First-principles data

| Compound | Symmetry | Case | Theory | Calculated bandgap [eV] |
|---|---|---|---|---|
| Cs2RuCl4F2 | I4/mmm, tetragonal | - | r2SCAN+rVV10 | 0.8 |
| Rb2Be4SiAs2 | P2/m, monoclinic | - | r2SCAN+rVV10 | 1.3 |
| Li6VCl8 Suzuki phase | - | - | r2SCAN+U | 3.4 |
| Al2TaO5F | Pmn2_1, orthorhombic | - | DFT-HSE06 | 4.9 |
| K3NCl6 | C2/m, monoclinic | - | DFT-HSE06 | 3.9 |
| Cu5ScSe4 | I-4 | - | DFT-HSE06 | 1.9 |
| AgCd3SeI5 | Cm, monoclinic | - | DFT-HSE06 | 2.3 |
| RbBaHfTaO6 | F-43m, cubic | - | DFT-HSE06 | 4.3 |
| ordered K0.5Li0.5BeF3 | C2/c, monoclinic | start: r²SCAN | GW (G0W0@r2SCAN) | 12.8 |
| Ac6PtI10 | P-1 | - | r2SCAN+rVV10 | 0.4 |
| Cs2AgNiF6 | P4/mmm | - | DFT-HSE06 | 1.0 |
| orthorhombic bismuth trifluoride | - | - | DFT-HSE06 | 6.6 |